Computed values

HISS gives H_i near the amorphous SiO2/amorphous InGaZnO4 interface, model 2 (distance to interface 2 = 4.0 Å, in a-SiO2, CN(O) = 1 at q = +1, CN(Si) = 1 at q = -1) (remark: one site in one model; shallow levels aren't counted; its depth differs with its charge) a q for E_VBM ≤ E_F ≤ E_CBM in a-InGaZnO4 of 1 e. HSE06 gives an O vacancy with added 2 H near the interface of amorphous Al2O3 on amorphous InGaZnO4 (2.0 Å into the amorphous Al2O3 from interface 2) (remark: one site in one model; shallow levels aren't counted; the passivant doesn't stay bonded at the defect; includes a wider rearrangement of the stack; its depth differs with its charge) a q for E_VBM ≤ E_F ≤ E_CBM in a-InGaZnO4 of 4 e.